Computed values

Within r2SCAN+rVV10, La4Pd3Te8 (lanthanum palladium telluride) (P-4m2) is found to have a plasma frequency of 4.51 eV, a rms Fermi velocity of 12.3 ×10⁵ m/s, a resistivity times mean free path of 30.2 ×10⁻¹⁶ Ω m², a lowest plasma frequency of 0.24 eV, a highest plasma frequency of 5.52 eV and a resistivity times mean free path along best axis of 20.2 ×10⁻¹⁶ Ω m².
NbCuZn intermetallic (I4mm) was studied in r²SCAN, where its plasma frequency equals 5.79 eV, its rms Fermi velocity equals 6.14 ×10⁵ m/s, its resistivity times mean free path equals 9.47 ×10⁻¹⁶ Ω m², its lowest plasma frequency equals 4.49 eV, its highest plasma frequency equals 6.35 eV and its resistivity times mean free path along best axis equals 7.74 ×10⁻¹⁶ Ω m².
TiNiIrZn intermetallic (F-43m) was studied in r²SCAN, where its plasma frequency equals 4.66 eV, its rms Fermi velocity equals 4.07 ×10⁵ m/s, its resistivity times mean free path equals 9.76 ×10⁻¹⁶ Ω m² and its spin polarisation of current equals 18 %.
TaCrSi4 (C2/m) was studied in r²SCAN, where its plasma frequency equals 3.80 eV, its rms Fermi velocity equals 4.83 ×10⁵ m/s, its resistivity times mean free path equals 17.3 ×10⁻¹⁶ Ω m², its lowest plasma frequency equals 2.71 eV, its highest plasma frequency equals 4.78 eV and its resistivity times mean free path along best axis equals 12.4 ×10⁻¹⁶ Ω m².
Ca2Ni3RhGe4 (calcium nickel rhodium germanide) (P-4m2) was studied in r²SCAN, where its plasma frequency equals 4.28 eV, its rms Fermi velocity equals 5.23 ×10⁵ m/s, its resistivity times mean free path equals 14.7 ×10⁻¹⁶ Ω m², its lowest plasma frequency equals 2.77 eV, its highest plasma frequency equals 4.86 eV and its resistivity times mean free path along best axis equals 11.3 ×10⁻¹⁶ Ω m².
Within r²SCAN, Ce2PtP2O (C2/m) is found to have a plasma frequency of 1.04 eV, a rms Fermi velocity of 0.92 ×10⁵ m/s, a resistivity times mean free path of 53.1 ×10⁻¹⁶ Ω m², a lowest plasma frequency of 0.54 eV, a highest plasma frequency of 1.22 eV and a resistivity times mean free path along best axis of 38.3 ×10⁻¹⁶ Ω m².
Within r²SCAN, U3Co4Ge7 (uranium cobalt germanide) (I4/mmm) is found to have a plasma frequency of 2.73 eV, a rms Fermi velocity of 2.61 ×10⁵ m/s, a resistivity times mean free path of 19.1 ×10⁻¹⁶ Ω m², a lowest plasma frequency of 1.55 eV, a highest plasma frequency of 3.16 eV and a resistivity times mean free path along best axis of 14.7 ×10⁻¹⁶ Ω m².
Er10Ru10C19 (Cm) was studied in r²SCAN, where its plasma frequency equals 1.85 eV, its rms Fermi velocity equals 2.08 ×10⁵ m/s, its resistivity times mean free path equals 36.8 ×10⁻¹⁶ Ω m², its lowest plasma frequency equals 0.54 eV, its highest plasma frequency equals 2.89 eV and its resistivity times mean free path along best axis equals 17.3 ×10⁻¹⁶ Ω m².
Within r²SCAN, Nb2ZnC (P63/mmc) is found to have a plasma frequency of 2.40 eV, a rms Fermi velocity of 3.32 ×10⁵ m/s, a resistivity times mean free path of 30.9 ×10⁻¹⁶ Ω m², a lowest plasma frequency of 2.36 eV, a highest plasma frequency of 2.47 eV and a resistivity times mean free path along best axis of 30.7 ×10⁻¹⁶ Ω m².
KPdSn (C2/m) was studied in r²SCAN, where its plasma frequency equals 2.98 eV, its rms Fermi velocity equals 6.60 ×10⁵ m/s, its resistivity times mean free path equals 37.5 ×10⁻¹⁶ Ω m², its lowest plasma frequency equals 0.32 eV, its highest plasma frequency equals 3.83 eV and its resistivity times mean free path along best axis equals 22.4 ×10⁻¹⁶ Ω m².
Within r²SCAN, La10Sn4N3 (lanthanum tin nitride) (I4/mmm) is found to have a plasma frequency of 2.76 eV, a rms Fermi velocity of 3.55 ×10⁵ m/s, a resistivity times mean free path of 24.2 ×10⁻¹⁶ Ω m², a lowest plasma frequency of 1.60 eV, a highest plasma frequency of 3.18 eV and a resistivity times mean free path along best axis of 18.8 ×10⁻¹⁶ Ω m².
Within r²SCAN, Sr2Ir3CuGe4 (strontium iridium copper germanide) (P-4m2) is found to have a plasma frequency of 3.89 eV, a rms Fermi velocity of 4.53 ×10⁵ m/s, a resistivity times mean free path of 15.7 ×10⁻¹⁶ Ω m², a lowest plasma frequency of 2.15 eV, a highest plasma frequency of 4.51 eV and a resistivity times mean free path along best axis of 11.9 ×10⁻¹⁶ Ω m².